Simulation summary

Within HISS, an interstitial O defect in the near-interface region of an amorphous HfO₂/monolayer WS₂ stack (0.3 Å into the monolayer WS2 from interface 1, bonded to 3 Hf at charge +1, bonded to 3 Hf at charge -2) (remark: one site in one model; includes a wider rearrangement of the stack; the defect moves or rebonds away from this site; not converged with the cell's size; its depth differs with its charge; the same calculation in HSE06 missed its lab check) is found to have an E_t − E_V (0/-2, ML WS₂) of 1.45 eV.